Simulation summary

formula; symmetry; case; functional; result
orthorhombic silicon disulfide; -; +2% uniaxial strain along [001]; r2SCAN+D3(BJ); "strain energy E_s 3.876 meV atom⁻¹; uniaxial stress (+ tensile, − compressive) 2.656 GPa"
V2TaC2; C2/c; -; HSE06 hybrid DFT; compression modulus 247 GPa
Ca3SbBrCl2; #123; -; HSE06 hybrid DFT; "computed minimum vertical band gap 2.581 eV; Hill shear modulus 21.65 GPa; VRH-averaged elastic modulus E 53.26 GPa; C11 75.06 GPa; C12 10.27 GPa; C13 11.46 GPa"
ordered Cs0.6Na0.4Cl0.6I0.2Br0.2; #119; on the lattice of Cs3Ag2Cl3IBr; r2SCAN meta-GGA; computed minimum vertical band gap 4.201 eV